DFT results

hexagonal CuAl6Si2 (No. 189) / MACE-MPA-0 (machine-learned potential) / E_f: 0.0 eV/atom
LiBaSrCuO4 (Pmmm) / r2SCAN / E_f: -2.1 eV/atom
tetragonal sodium hydrogen selenide (No. 107) / r2SCAN+rVV10 / E_f: -0.6 eV/atom [observed: NaHSe (II, R-3m): formation enthalpy -0.402 eV/atom]
orthorhombic Nb6Cu3Ag (No. 38) / AM05 (remark: doubtful: it includes the strain energy of another functional's geometry) / E_f: 0.1 eV/atom
tetragonal Ti4PtCu (No. 123) / BEEF-vdW / E_f: -0.4 eV/atom
triclinic Li2MgSiSe3S (No. 1) / HSE06 / E_f: -1.1 eV/atom
rhombohedral Ga3AlN3P (No. 160) / r2SCAN / E_f: -0.6 eV/atom
tetragonal Sc2NbSi2 (No. 127) / PBEsol / E_f: -0.7 eV/atom
orthorhombic ordered Ag2ZnIn0.5Ga0.5 (No. 65) / rev-vdW-DF2 (remark: doubtful: it includes the strain energy of another functional's geometry) / E_f: 0.0 eV/atom
Zr2MgAl (Cmmm) / PET-OMAD-S (machine-learned potential) / E_f: -0.2 eV/atom
orthorhombic ordered Al0.5In0.5Sc (No. 63) / PET-OMAD-S (machine-learned potential) (remark: doubtful: it relaxed to a cell whose proportions differ from the given one's by over 8%) / E_f: -0.5 eV/atom
tetragonal Ba4Cl3FAt4 (No. 121) / PET-MAD-S 1.6+D3(BJ) (machine-learned potential) / E_f: -2.7 eV/atom
rhombohedral BiGeTe2 (No. 166) / vdW-DF2 / E_f: 0.0 eV/atom
Ta2W2Nb (I4mm) / r2SCAN+rVV10 / E_f: -0.1 eV/atom
trigonal RbCdBiF6 (No. 149) / SevenNet-0 (machine-learned potential) / E_f: -2.4 eV/atom
rhombohedral YIn3GaN5 (No. 160) / PET-OMat-S (machine-learned potential) / E_f: -0.3 eV/atom
CdGa4Bi4Te (R3m) / r2SCAN / E_f: -0.1 eV/atom
rhombohedral Zr2Cu3Ga (No. 166) / PBEsol / E_f: -0.3 eV/atom
rhombohedral Pt3SeS5 (No. 146) / LDA (remark: doubtful: it includes the strain energy of another functional's geometry) / E_f: -0.5 eV/atom
cubic Ti2WRu (No. 225) / r2SCAN+rVV10 / E_f: -0.3 eV/atom
monoclinic Re3S3SeTe2 (No. 8) / r2SCAN (remark: doubtful: it includes the strain energy of another functional's geometry) / E_f: -0.2 eV/atom
orthorhombic ScCuSnS3 (No. 36) / r2SCAN / E_f: -1.2 eV/atom
rhombohedral CaNi4S8 (No. 166) / HSE06 / E_f: -0.5 eV/atom
orthorhombic Rb3InI4 (No. 65) / PBEsol / E_f: -1.4 eV/atom